* Y₂Ir₃Zn (space group R3̄m): AM05 formation energy -0.68 eV per atom
* TaW₂MoP₄ (space group C2): GGA-PBEsol formation energy -0.69 eV per atom
* CdPbPAs (space group R3m): PET-OMAD-S (machine-learned potential) formation energy 0.13 eV per atom
* CsGeP (space group P3m1): GGA-PBEsol formation energy -0.26 eV per atom